compound  space group  system  method  remark  result  experiment
ZrReSe4  P-6m2  +2.4% uniaxial strain along [11-20]  PBE+D3(BJ)  -  average transverse strain -0.963 %  -
LaY₃N₄  Cmmm, no. 65  -1% isotropic strain within the (001) plane  GGA-PBEsol  -  unit-cell parameter a 6.957 Å; unit-cell parameter b 9.821 Å; lattice parameter c 3.523 Å; ρ_calc 6.369 g/cc; average distance from each atom to its closest neighbor 2.435 Å; shortest center-to-vertex distance in the N coordination polyhedron 2.405 Å  -
B4PAs2Sb  R3m  -  GFN1-xTB (tight binding)  without LO-TO splitting  highest phonon wavenumber at q = 0 (without LO–TO splitting) 763 cm^-1  -
YNbO₄  P4̄m2, no. 115  -  GGA-PBEsol  -  unit-cell parameter a 3.555 Å; lattice parameter c 5.347 Å; ρ_calc 6.041 g/cc; average distance from each atom to its closest neighbor 2.088 Å  YNbO4 (β-fergusonite, C2/c): density = 5.57 g/cm³ (calculated from cell)
Si₂CSn  R3m, no. 160  under 4 GPa pressure  rev-vdW-DF2  -  average DOS within approximately ±0.2 eV of the Fermi level 0.262 states/eV per atom; average Fermi velocity 9.887 10⁵ m/s  -
MnRuPd₂  Pmmm, no. 47  -  PET-OMat-S (machine-learned potential)  not the ground state  lowest zone-centre optic mode frequency (negative when imaginary) 105.4 cm^-1  -
Li3LaPSb  P3m1  on the lattice of Li3LaPAs  GGA-PBE  -  average distance from each atom to its closest neighbor 2.623 Å; average nearest-neighbor distance at the 10-coordinate Sb site 2.895 Å  -
MgGa2PbO6  R-3  at 3 GPa  r²SCAN  -  unit-cell parameter a 5.250 Å; lattice parameter c 14.46 Å; ρ_calc 6.742 g/cc; average distance from each atom to its closest neighbor 1.962 Å; average nearest-neighbor distance at the 6-coordinate Mg site 2.078 Å  -
Li₆PBi  P6̄m2, no. 187  +0.75% isotropic strain within the (0001) plane  GGA-PBEsol  -  theoretical energy band gap 0.2 eV  -
Bi₂STe₂  R3m, no. 160  -  PET-OMAD-S+D3(BJ) (machine-learned potential)  -  E_f -0.3 eV/atom  -
KAgCl₂  P3̄m1, no. 164  constrained to the RbAgCl₂ lattice  r²SCAN  -  theoretical direct gap Eg,dir 3.116 eV  -
Ba₆In₂NF  Fm3̄m, no. 225  uniaxial strain ∥ [001]: -3.6%, transverse dimensions constant  GGA-PBEsol  -  average DOS within approximately ±0.2 eV of the Fermi level 0.864 states/eV per atom; E_strain 7.547 meV atom⁻¹; σ_uniaxial (tensile > 0) -2.148 GPa  -
SnPt2S3Se3  P3m1  -0.75% uniaxial strain along [11-20]  PET-OMat-S+D3(BJ) (machine-learned potential)  doubtful: it relaxed to a cell whose proportions differ from the given one's by over 8%  E_strain 0.478 meV atom⁻¹; σ_uniaxial (tensile > 0) -0.991 GPa  -
Pt₅S₄  P2₁/c, no. 14  -  GGA-PBEsol  -  average DOS within approximately ±0.4 eV of the Fermi level 0.310 states/eV per atom  -
ZrGeSi  F222, no. 22  -  GGA-PBE  doubtful: it includes the strain energy of another functional's geometry  E_f -0.5 eV/atom  -
NbAl5  P-3m1  -  r²SCAN  -  lowest zone-centre optic mode frequency (negative when imaginary) 26.93 cm^-1  -